DFT results

| formula | case | theory | remark | result |
|---|---|---|---|---|
| the reaction Al(CH3)3* + Ti(CH3)Cl3* → Al(CH3)3Cl* + Ti(CH3)Cl2* on Al-terminated Al3Ti(110) | - | rev-vdW-DF2 | this method missed its lab check; the program warned about an electronic state; only an estimate, as no saddle converged; further bonds break past the saddle | ΔE‡ from the separately adsorbed reactants 1.42 eV |
| reaction Ru(acac)2(CO)2* + O* → Ru(acac)(CO)2* + CH3C(O)2CHC(CH3)O* on Ru(0001) precovered with 7.5 O per nm² | 1.59 nm² cell, acac: acetylacetonate | RPBE//rev-vdW-DF2 | the barrier may be too low, as DFT didn't follow the whole path; DFT didn't follow the whole path | ΔE‡ from the separately adsorbed reactants 2.37 eV |
| surface reaction TiF4(ads) + H(ads) → TiF3(ads) + HF(ads) on Si/Ti-terminated Ti5Si3(0001) | - | optB88-vdW//rev-vdW-DF2 | the same calculation in rev-vdW-DF2 missed its lab check; the program warned about an electronic state | ΔE‡ from the separately adsorbed reactants 2.94 eV |
| surface reaction CoH(PF3)4* + H* ⟶ Co(PF3)4* + H2* over Si-terminated CoSi2(111) with 8.1 nm⁻² of preadsorbed H | lateral cell area: 1.49 nm² | optB88-vdW//rev-vdW-DF2 | the same calculation in rev-vdW-DF2 missed its lab check on clean surfaces' barriers; the layer has a lower arrangement that the search missed; further bonds break past the saddle | ΔE‡ from the separately adsorbed reactants 1.19 eV |
| CH3CH2OH* + Cl* → CH3CH2O* + HCl* on Ir(111) predosed to 7.8 Cl per nm² | lateral cell area: 1.03 nm² | rev-vdW-DF2 | this method missed its lab check on clean surfaces' barriers; the layer rearranges into a higher form than its reference, and a lower one may exist; the barrier may be too high, as the path starts above the reactants' lowest state; the search may have missed a lower arrangement of the layer | ΔE‡ from the separately adsorbed reactants 1.37 eV; reverse reaction barrier with respect to separately adsorbed products 0.42 eV |
| step in which adsorbed AlH(CH3)2Cl and adsorbed RuCl3 react to give adsorbed Al(CH3)2Cl and adsorbed RuHCl3 on Al/Ru-terminated RuAl(110) | - | optB88-vdW//rev-vdW-DF2 | the same calculation in rev-vdW-DF2 missed its lab check; an earlier saddle may be higher; the top lies below the separated reactants or products | ΔE‡ from the separately adsorbed reactants -0.19 eV |
| the reaction HfNI2* + H* → HfNI* + HI* on Hf/N-terminated HfN(100) | - | rev-vdW-DF2 | this method missed its lab check; close to its periodic image, so may depend on the cell's size; freeing the products takes more than this barrier; the path's real top is probably higher; only an estimate, as no saddle converged; a reactant or product has no intact minimum | ΔE‡ from the separately adsorbed reactants 3.03 eV |
| elementary step HCOOH* + Br* → HCOO* + HBr* on W(110) | - | rev-vdW-DF2 | this method missed its lab check | ΔE‡ from the separately adsorbed reactants 1.46 eV |
| MoOCl4* + Al* → MoOCl3* + AlCl* on Mo(110) predosed to 14.3 Al per nm² | lateral cell area: 1.12 nm² | rev-vdW-DF2 | this method missed its lab check on clean surfaces' barriers; it may split as it lands; only an estimate, as no saddle converged | ΔE‡ from the separately adsorbed reactants 0.68 eV |
| the reaction Ta(N(CH3)2)5(NH)* + H* → Ta(N(CH3)2)4(NH)* + HN(CH3)2* on N-terminated ε-TaN(10-11) | - | RPBE//rev-vdW-DF2 | - | ΔE‡ from the separately adsorbed reactants 1.70 eV |
| reaction Rh(CH2CHCHCH2)(Cp)* + O* → Rh(CH2CHCHCH2)* + cyclo[CH(O)CHCHCHCH]* on Rh(211) precovered with 7.9 O per nm² | lateral cell area: 1.78 nm² | RPBE//rev-vdW-DF2 | the layer rearranges into a higher form than its reference, and a lower one may exist; the surface itself rearranges; only an estimate, as no saddle converged | ΔE‡ from the separately adsorbed reactants 4.11 eV |
| IrSi(011) surface step from Ir(CH2CHCH2)(CO)3* + H* to Ir(CO)3* + CH3CHCH2* (terminating layer Si, crystal axes b < a < c) | - | r2SCAN+rVV10//rev-vdW-DF2 | the same calculation in rev-vdW-DF2 missed its lab check; a lower path, on which other bonds change too, may exist; a much lower path may exist | ΔE‡ from the separately adsorbed reactants 1.64 eV |
| hydrogenation of the surface acac ligand to Hacac* by H2O2*, leaving OOH*, on Cu(111) | Hacac: acetylacetone (enol), acac: acetylacetonate | rev-vdW-DF2 | this method missed its lab check; a lower minimum lies just before the saddle; the top lies below the separated reactants or products | ΔE‡ from the separately adsorbed reactants -0.20 eV |
| reaction Pt(CH3)2(CO)2* + H* → Pt(CH3)(CO)2* + CH4* on Si-terminated PtSi(011) (axes b < a < c) precovered with 2.5 H per nm² | lateral cell area: 1.58 nm² | rev-vdW-DF2 | this method missed its lab check on clean surfaces' barriers; it may split as it lands | ΔE‡ from the separately adsorbed reactants 1.12 eV |
| elementary step NiCl2* + B* → NiCl* + BCl* on Ni(111) | - | r2SCAN+rVV10//rev-vdW-DF2 | the same calculation in rev-vdW-DF2 missed its lab check; the saddle is only one stage's, and another may be higher; a lower path, on which other bonds change too, may exist; DFT didn't follow the whole path | ΔE‡ from the separately adsorbed reactants 0.63 eV |
| SiN(CH3)2(ads) + H(ads) → HN(CH3)2(ads) + Si(ads) on Si-terminated HfSi(210) (axes b < c < a) | - | rev-vdW-DF2 | this method missed its lab check | ΔE‡ from the separately adsorbed reactants 1.56 eV |